| Compound | Symmetry | Case | Functional | Remark | Result |
|---|---|---|---|---|---|
| tetragonal Ga4SnSb2Te | I-42m, no. 121 | electrons as charge carriers | HSE06 + SOC | - | peak thermoelectric power factor per relaxation time at room temperature 11 ×10¹⁰ W/(m K² s); peak thermoelectric power factor per relaxation time at 600 K 36 ×10¹⁰ W/(m K² s); peak thermoelectric power factor per relaxation time at 900 K 74 ×10¹⁰ W/(m K² s) |
| high-temperature monoclinic bismuth phosphate | - | electrons as charge carriers | HSE06 + SOC | - | peak thermoelectric power factor per relaxation time at room temperature 24 ×10¹⁰ W/(m K² s); peak thermoelectric power factor per relaxation time at 600 K 42 ×10¹⁰ W/(m K² s); peak thermoelectric power factor per relaxation time at 900 K 51 ×10¹⁰ W/(m K² s) |
| cubic Cs2NaTlF6 | Fm-3m, no. 225 | p-type carriers | HSE06 + SOC | The holes are so heavy that they may hop rather than move in bands, which the calculation assumes | thermoelectric power (TEP) at room temperature with doping of 1e+18 per cubic centimetre 836 uV/K; thermoelectric power (TEP) at room temperature with doping of 1e+19 per cubic centimetre 638 uV/K; thermoelectric power (TEP) at room temperature with doping of 1e+20 per cubic centimetre 440 uV/K; thermoelectric power (TEP) at room temperature with doping of 1e+21 per cubic centimetre 240 uV/K |
| orthorhombic InGaAlSb3 | Imm2, no. 44 | - | HSE06 + SOC | - | intrinsic a-axis conductivity per unit relaxation time (σa/τ) at T = 600 K 0.0021 ×10¹⁸ per Ω m s; intrinsic a-axis conductivity per unit relaxation time (σa/τ) at T = 900 K 0.051 ×10¹⁸ per Ω m s; intrinsic σ/τ along b at 600 K 0.0019 ×10¹⁸ per Ω m s; intrinsic σ/τ along b at 900 K 0.044 ×10¹⁸ per Ω m s; conductivity-to-relaxation-time ratio (undoped, c direction, 600 K) 0.0016 ×10¹⁸ per Ω m s; conductivity-to-relaxation-time ratio (undoped, c direction, 900 K) 0.036 ×10¹⁸ per Ω m s |
| Ni9O10 | P-1 | at 600 K | r2SCAN+U | - | frequency at 50% cumulative lattice thermal conductivity 84 cm-1; frequency at 90% cumulative lattice thermal conductivity 194 cm-1 |
| YF3 | P63/m | holes | r2SCAN + SOC | - | peak thermoelectric power factor per relaxation time at room temperature 12 ×10¹⁰ W/(m K² s); peak thermoelectric power factor per relaxation time at 600 K 18 ×10¹⁰ W/(m K² s); peak thermoelectric power factor per relaxation time at 900 K 21 ×10¹⁰ W/(m K² s) |
| BiCuMo2O8 | P1 | - | HSE06 + SOC | - | electrical conductivity per relaxation time σ/τ of the undoped material at 900 K 0.00054 ×10¹⁸ per Ω m s |
| rhombohedral Ba7Bi(BO3)6 | R-3, no. 148 | - | r2SCAN and HSE06 | - | optical permittivity ε_opt 3.48; ε_ionic 9.35; refr. index 1.86; birefringence 0.032; reflectance R (hν < Eg) 0.091; electronic polarizability 52.8 Å³ per formula unit |
| monoclinic Ba2V(BO3)2 | C2/m, no. 12 | - | r2SCAN+U | - | mean on-site force constant Φii of Ba 117 N/m; mean on-site force constant Φii of V 201 N/m; mean on-site force constant Φii of B 589 N/m; mean on-site force constant Φii of O 284 N/m |
| trigonal Yb2O2(CN2) | P-3m1, no. 164 | - | r2SCAN and HSE06 | - | centre of the most intense infrared absorption band 2126 cm-1; band strength A of the most intense IR absorption 4233 km/mol; total infrared intensity 7831 km/mol; frequency of the highest polar LO mode 2246 cm-1 |
| tetragonal AgInSnTe4 | I-4, no. 82 | - | r2SCAN+rVV10 | - | mean on-site force constant Φii of Ag 48 N/m; mean on-site force constant Φii of In 109 N/m; mean on-site force constant Φii of Sn 150 N/m; mean on-site force constant Φii of Te 96 N/m |
| LuOI | P4/nmm | electrons | HSE06 + SOC | - | thermoelectric power (TEP) at 900 K with doping of 1e+18 per cubic centimetre -753 uV/K; thermoelectric power (TEP) at 900 K with doping of 1e+19 per cubic centimetre -555 uV/K; thermoelectric power (TEP) at 900 K with doping of 1e+20 per cubic centimetre -356 uV/K; thermoelectric power (TEP) at 900 K with doping of 1e+21 per cubic centimetre -157 uV/K |